DFT results

Within PBEsol, monoclinic Co$_2$Ag$_2$Rh$_3$ (Cm, No. 8) (lattice fixed to that of Co$_2$Ag$_2$Cu$_3$) is found to have a magnetic moment of 0.59 μB per atom. Within LDA (VWN), tetragonal Pd$_2$PtNi$_9$ (P4/mmm, No. 123) is found to have a magnetic moment of 0.55 μB per atom. orthorhombic VSnS$_3$Se (Ima2, No. 46) (biaxial ε$_∥$ = +2%, (001) plane) was studied in r²SCAN, where its magnetic moment equals 0.19 μB per atom. FeAl (Pm-3m) (+2% uniaxial strain along [110]) was studied in LDA, where its magnetic moment equals 0.33 μB per atom.